{"formula": "Ru₂IrRhCo₅Pt", "sg": "Cm", "xc": "r²SCAN", "remark": "doubtful: it includes the strain energy of another functional's geometry", "ΔE_mix vs. C2/m Ru₂Ir₂Co₅Pt and C2/m Ru₂Rh₂Co₅Pt [meV/atom]": 0.474}